Simulation summary

Within MACE-MPA-0+D3(BJ) (machine-learned potential), HgCd2S3 (Imm2, no. 44) (-0.75% biaxial strain in the (001) plane) (remark: without LO-TO splitting) is found to have a highest optical phonon frequency at Γ of 278 1/cm.
Within DFT-PBEsol, a freestanding sheet of MoTe2 (+1% biaxial strain in its plane) (remark: without LO-TO splitting) is found to have a highest optical phonon frequency at Γ of 295 1/cm.
Within MACE-MPA-0 (machine-learned potential), ZnCd2Te3 (Imm2, no. 44) (+1.5% uniaxial strain along [001], other dimensions held) (remark: without LO-TO splitting) is found to have a highest optical phonon frequency at Γ of 154 1/cm.
Within DFT-r2SCAN, TaGaBa2O6 (P4/mmm, no. 123) (+2.4% biaxial strain in the (100) plane) (remark: without LO-TO splitting) is found to have a highest optical phonon frequency at Γ of 668 1/cm.
Within GFN1-xTB (tight binding), ordered Sn0.5Ge0.5 (C2/m, no. 12) (+0.75% biaxial strain in the (001) plane) (remark: without LO-TO splitting) is found to have a highest optical phonon frequency at Γ of 214 1/cm.
Within rigid-ion Morse (force field), Sn2MgCaSrBaO8 (P3m1, no. 156) (remark: without LO-TO splitting) is found to have a highest optical phonon frequency at Γ of 877 1/cm.
ordered CdSe0.5S0.5 (P-4m2, no. 115) (+1% uniaxial strain along [100]) was studied in CHGNet 0.3.0+D3(BJ) (machine-learned potential) (remark: without LO-TO splitting), where its highest optical phonon frequency at Γ equals 227 1/cm.
ordered ZnSe0.5Te0.5 (P3m1, no. 156) (at 2 GPa) was studied in MACE-MPA-0 (machine-learned potential) (remark: without LO-TO splitting), where its highest optical phonon frequency at Γ equals 206 1/cm.